Computed values

DFT-HSE06 run on TiZrPb2O6 (space group R3m), iron incorporated on the lead sublattice (Fe_Pb), at the 3a Wyckoff position with 9 O nearest neighbours, average distance 2.77 Å finished: nearest-neighbour Fe–O distance, charge state +3 = 1.80 angstrom, magnitude of the Fe displacement from its lattice site for defect charge +3 = 1.70 angstrom, nearest-neighbour Fe–O distance, charge state +2 = 1.79 angstrom, magnitude of the Fe displacement from its lattice site for defect charge +2 = 1.63 angstrom, nearest-neighbour Fe–O distance, charge state +1 = 1.83 angstrom, magnitude of the Fe displacement from its lattice site for defect charge +1 = 1.44 angstrom